{"compound": "polar orthorhombic (Pca21) ZrO2 with Al on 12.5% of the cation sites and compensating vacancies on 3.12% of the O sites, with the dopants clustered on neighbouring sites", "system": "stress-free, Zr28Al4O62 cell, uniform polarization reversal with oxygen crossing the cation planes, through Pbcm", "method": "r2SCAN+rVV10", "mean anion–cation relative displacement [Å]": 0.865, "average dynamical charge per anion along the switching path [e]": -2.03}